Calculated properties

When the complex formed by Ag replacing Zn and Al replacing Zn in zincite (zinc oxide) (charge +1, C1 symmetry, local vibrational mode: the 4th highest of 8, mostly of atoms other than the defect's Al) is calculated with r2SCAN (remark: its lab check passed, but had no case like this), the harmonic wavenumber is 659 1/cm.
We ran a mean-field microkinetic model on r2SCAN+rVV10//rev-vdW-DF2 (worse than guessing on published processes) on the Ni(dmap)2 → SiH₂Cl₂ thermal ALD cycle for NiSi on (010) NiSi terminated by both Ni and Si (axes b < a < c) (doses: 10 Pa for 2 s then 100 Pa for 10 s, with 5 s purges, dmap: 1-dimethylamino-2-propoxide) (remark: this model missed its lab check; growth from the precursor alone may be false; the precursor already loosens a ligand as it lands; the model has no sink for the precursor's carbon, so any that stays limits growth; saturation is unsure, as dense layers rebuild the surface; self-limited growth, off the film's composition, with solid SiO2 favoured; the amount may depend on the film's assumed reach) and found that its net growth per cycle (GPC) of Ni at 100 °C is 8.9 atoms/nm² and its net growth per cycle (GPC) of Si at 100 °C is 5.4 atoms/nm².
We ran RPBE//rev-vdW-DF2 on the reaction AlI3* → AlI2* + I* on Al-terminated γ-TiAl(110) precovered with 3.7 CH3CH(CH3)O per nm² (simulation cell of 1.37 nm² in the surface plane) (remark: the saddle has no imaginary mode on a rigid slab; the layer rearranges into a higher form than its reference, and a lower one may exist; the search may have missed a lower arrangement of the layer; the barrier may be too low, as DFT didn't follow the whole path; an earlier saddle may be higher; the clean surface's value is doubtful) and found that its E_TS(covered) − E_TS(clean), both relative to the gas phase is 3.37 eV.
We ran r2SCAN on cleavage along a (111) plane doped with In at Cu sites in copper (Fm3̄m) (In in the uncleaved crystal, In areal density 4.52 nm⁻², i.e. 1 per 4 primitive 2D cells, uncharged cell, interlayer spacing 2.06 Å at the cut) (remark: estimated from the stress that remains) and found that its length increase ΔL perpendicular to the sheet is 0.23 angstrom.
We ran RPBE//r2SCAN+rVV10 on the etch step (*Ge)SiCl3 → *GeCl + SiCl2(g) (SiCl2 leaving) on H-terminated Ge(111) (one H per surface Ge atom) (periodic slab with a lateral area of 1.25 nm²) (remark: r2SCAN+rVV10 missed its lab check on desorption) and found that its energy change on reaction to the separated products is 1.34 eV.
When interstitial H in amorphous In-Si-Zn-O with an In:Si:Zn atomic ratio of 3:1:2 (independent structural model 2 with 145 atoms) is calculated with HISS (remark: a learned potential made the glass; the activation energy is too high, to judge by measurements on In-Ga-Zn oxides), the minimax barrier for long-range diffusion starting at the lowest-energy site, charge state +1 is 1.60 eV.
We ran BEEF-vdW on rev-vdW-DF2 geometries on an ordered monolayer of the phosphonic acid C4H11O3P (R-PO(OH)2 → RPO3H* + ½ H2, R = butyl) on bare Pt(111) substrate (Γ = 4.28 molecules nm⁻², 2/cell) (remark: this kind of calculation missed its lab check; such changes were mostly too negative) and found that its ΔWF upon coating is -1.90 eV.
We ran HSE06 on S migration by the vacancy mechanism in θ-Al2O3 (C2/m) (path: the lowest for long-range travel along one line, on O's site, paired with a vacancy of O, charge 0) (remark: not checked against measurements) and found that its diffusion energy barrier is 4.17 eV, its migration volume ΔV_m = ∂E_m/∂P is 5.8 Å^3, its dE_m/dε for in-plane biaxial strain, (001) plane (ε > 0 in tension) is -193 meV/% and its change in migration barrier per unit tensile strain, uniaxial stress along [100] is -30 meV/%.
When SiF₂I₂(ads) → SiFI₂(ads) + F(ads) on HfSi(210) (Si termination, b < c < a setting) is calculated with harmonic transition-state theory on optB88-vdW//rev-vdW-DF2 (remark: the same calculation in rev-vdW-DF2 missed its lab check on barriers; it probably has a faster way to split), the log10 k_b (s⁻¹ per site, unit coverages) at 300 °C is -1.6 and the log10 of the reaction probability per gas-surface collision at 300 °C is 0.0.
We ran TASK on H_i near the SiO₂/4H-SiC(112̄0) interface (depth 6.8 Å in 4H-SiC (interface 1), coordination 1C+1Si for q = +1, 4Si for q = -1) (remark: one site in one model; a metastable level in HSE06; the same calculation in HSE06 missed its lab check) and found that its ε(+1/0) − E_VBM, 4H-SiC is 2.24 eV.
We ran rev-vdW-DF2 on r2SCAN+rVV10 geometries on the reaction Si-O + CH3OH → Si-OCH3 + H-O of one molecule with one Si-O bond in amorphous-phase Si₂N₂O (representative scissile bond of 1.64 Å, attacked Si center bearing 1 O and 3 N, departing O 2-fold coordinated by Si with a bond angle of 114°) (remark: barely checked against measurements; a learned potential made the glass; other bonds change too; probably about 0.2 eV too low, to judge by coupled cluster on molecules; includes the molecule's move from another atom, where it may react more easily; the attacked bond doesn't fully break; a higher saddle may lie on the way) and found that its activation barrier ΔE‡ referenced to the molecule's most stable precursor state at the bond is 1.64 eV.
We ran rev-vdW-DF2 on an ordered monolayer of the thiol C6H5F9S (R-SH → RS* + ½ H2, R = 1H,1H,2H,2H-perfluorohexyl) on bare Co(0001) substrate (Γ = 3.81 molecules nm⁻², 2/cell) (remark: not checked against measurements; uncertain by about 0.2 μB) and found that its spin moment change Δm_s of the FM slab on coating is -0.5 μB per molecule.
We ran rev-vdW-DF2//r2SCAN+rVV10 on the etch step (*As)2(*AsH)GaF → the surface without it + GaF(g) (GaF leaving; once the site has reacted with 1 HF) on bare GaAs(110) (1.35 nm² cell) (remark: not checked against measurements; a spin crossing wasn't calculated; it's only for a move to another site; the saddle may be that of another motion) and found that its effective barrier (largest energy rise from an earlier to a later state along the pathway, including desorption) is 2.26 eV.
When Ge on Ga's site next to Li on Ga's site in wurtzite GaN (P63mc) (charge +1, spin 1, about C1 symmetry, nucleus: N with 3 Ga at 1.94 to 1.95 Å and 1 Li at 2.33 Å, with the most spin) is calculated with HSE06, the ¹⁴N Fermi contact hyperfine constant is 13.5 MHz, the ¹⁴N anisotropic hyperfine constant b (A∥ = a + 2b) is 17.7 MHz, the C_Q(¹⁴N) is 4.34 MHz, the electric field gradient asymmetry parameter is 0.03, the net unpaired spin inside the atomic Voronoi polyhedron is 0.769 electrons and the integrated s spin density inside the atomic PAW sphere is 0.020 electrons.
We ran r2SCAN on an O atom (bonded to 2 In and 1 Zn; 3.61 Å from the defect) at interstitial H (charge +1; as a hydroxyl; nearest metals In at 2.4 Å, Zn at 2.4 Å, In at 2.7 Å, Zn at 2.7 Å and In at 2.7 Å) in amorphous In-Zn-O with In:Zn = 1:1 (remark: such values missed their lab check; a learned potential made the glass) and found that its ¹⁷O quadrupole coupling C_Q (eQV_zz/h) is 4.46 MHz and its quadrupolar asymmetry parameter η_Q is 0.69.
We ran r2SCAN+rVV10 on the reaction Y-O + NH3 → Y-NH2 + H-O of one molecule with one Y-O bond in amorphous-phase Y₂Si₂O₇ (one typical site: 2.37 Å bond, attacked Y with 7 O neighbors, leaving O with 1 Si and 2 Y neighbors, angles to the bond 87° and 129°) (remark: a learned potential made the glass; other bonds change too; the attacked bond doesn't fully break) and found that its ΔZPE of reaction (vs. free molecule + bare glass) is 0.13 eV.